Simulation summary

According to PBE+D3(BJ), an ultrathin sheet of In2SeS in P3m1 (layer count 2) has a cleavage energy E_cl of 0.32 J/m^2.
According to PBE+D3(BJ), an ultrathin sheet of 6H-cadmium(II) iodide in P-3m1 (1-layer) has a cleavage energy E_cl of 0.22 J/m^2.
At the r²SCAN+D3(BJ) level, an ultrathin sheet of palladium thiophosphate in P-3m1 (layer count 2) shows a cleavage energy E_cl of 0.43 J/m^2.
At the PBE+D3(BJ) level, an ultrathin sheet of YNbSe4 in P2/m (1-layer) shows a cleavage energy E_cl of 0.50 J/m^2.